Crystal, Space group, System, Method, Remark, Result, lab value
Sn6GeO8, P63mc, "neutral O vacancy (site 4 of 4), 30-atom cell, from the pure elements", HSE06, -, defect formation enthalpy ΔHf 3.52 eV, -
Cu3Zn, C2/m, "neutral Cu-on-Zn antisite, 32-atom cell, Zn-rich", r2SCAN+D3(BJ)-ATM, -, defect formation enthalpy ΔHf 0.42 eV, -
GeSe2, I-42d, "Mg substituting for Ge, 1 in 16", r²SCAN, -, total spin moment per cell 2 Bohr magnetons; largest local magnetic moment (spin contribution) 0.167 Bohr magnetons, -
Ru₆Ti₅As, -, "film with its surfaces parallel to the (001) planes, around 13 Å in thickness, indices relative to the ordered structure's axes", HSE06, -, theoretical band gap Eg 0.00 eV, -
RuScSr₂O₆, C2/m, "point defect Sc_Sr⁰, 30 atoms/cell", HSE06, not the ground state; doubtful, theoretical width of the largest electronic gap close to EF 1.085 eV, -
MnSrSb₂, P4/nmm, "point defect Cd_Sb (8-fold site), substitution level 1/16", PBEsol, not the ground state; doubtful, substitution energy E_sub 0.54 eV, -
Ga₃ZnAu₄La₂, C222, "point defect Zr_La, substitution level 1/6", SG4, -, DOS within ~0.4 eV of EF 0.557 states/eV per atom, -
Hf2GaC, R-3m, "neutral C vacancy, 28-atom cell", HISS, -, DOS within ~0.4 eV of EF 0.268 states/eV per atom, -
MgCdSe2, R-3m, "(11-20) surface, 5.9 Å film", HSEsol, -, WF 5.05 eV, -
Zn₂TlCsSb₂, P-3m1, -, vdW-DF3-opt1, doubtful: the gap is so narrow that the bands may be inverted, average electron effective mass 0.02 m0, -
Nb2Rh3Zn, P4/mmm, "(110) surface, 8.1 Å film", r2SCAN+SOC, -, WF 4.53 eV, -
RhCo2Pt, I-4m2, -, r²SCAN, -, total magnetic moment per atom 1.33 μ_B/atom, -
Ir2In3, -, "(0001) film, about 11 Å thick, with Cd for the outermost In", r²SCAN, -, theoretical band gap Eg 0.00 eV, -
La3CrAl3Ge2, P-62m, -, r²SCAN, -, E_form -0.64 eV atom⁻¹, -
Pb₃Ba, -, "film with its surfaces parallel to the (0001) planes, ≈14 Å thick, Pb → In substitution at the outermost Pb sites", HSE06, -, theoretical band gap Eg 0.00 eV, -
ZrNa₂TeO₆(11-20) slab, R-3, 11.1-Å-thick slab, PBEsol, -, electron affinity (EA) 4.28 eV, -
AlV₂C MAX phase, P6₃/mmc, "point defect C_Al⁰, 32 atoms/cell", r²SCAN, -, mean outward NN displacement Δr around the defect -0.061 Å; maximum host-atom displacement Δr_max 0.127 Å, -
W₂Hf₂C₃Si, P6₃/mmc, "point defect P_C (next to 6 W), 16.7% P substitution", PBEsol, -, DOS within ~0.4 eV of EF 0.371 states/eV per atom, -
Pd₂ZrMg(110) slab, Fm-3m, 11.4-Å-thick slab, mBEEF, -, DOS within ~0.2 eV of EF 0.661 states/eV per atom, -
Al₃PdNb₂(10-10) slab, P6₃/mmc, 9.0-Å-thick slab, mTASK, -, WF 3.64 eV, -
Al₂Nb₇HfC₆, P3m1, -, r²SCAN, -, E_form -0.72 eV atom⁻¹, -
CaPS₃, -, "point defect S_P⁰ in a sheet, 40 atoms/cell", LDA, doubtful, ionization potential 5.58 eV, -
B2 RhAl, Pm-3m, "Ti substituting for Rh, 1 in 16", PBEsol, -, substitution energy E_sub 2.33 eV, -
TaTlF₆, Fm-3m, "point defect Hf_Ta, substitution level 1/4", PBEsol, doubtful, substitution energy E_sub 1.14 eV, -
AlIn₃N₃P, P3m1, -, MS-PBEl, -, DOS within ~0.2 eV of EF 0.094 states/eV per atom, -
InSeO3F, P21/m, -, r²SCAN, -, E_form -1.56 eV atom⁻¹, -
C40 WSi₂, -, "point defect Na_W, substitution level 1/9", r2SCAN+rVV10, -, substitution energy E_sub 3.31 eV, -
15R-ZnS, -, "point defect Te_S (site 1 of 5), substitution level 1/15", HSE06, -, theoretical width of the largest electronic gap close to EF 2.952 eV; theoretical E_gap (HOMO-LUMO) 2.952 eV, undoped ZnS (phase not stated): band gap = 3.6 eV (300 K)
Ag₂Pd₅(100) slab, C2/c, 12.3-Å-thick slab, r²SCAN, -, WF 4.84 eV, -
NiHf₂C(110) slab, Cmcm, 9.8-Å-thick slab, HSE06, -, WF 3.26 eV, -
PtRh₂Y, C2/m, "point defect Al_Pt (site 1 of 2), substitution level 1/9", HSE06, -, DOS within ~0.4 eV of EF 0.486 states/eV per atom, -
La2Zn4Ge2CN, C2/m, -, PET-OMAD-S (machine-learned potential), -, bulk elastic modulus 93 GPa, -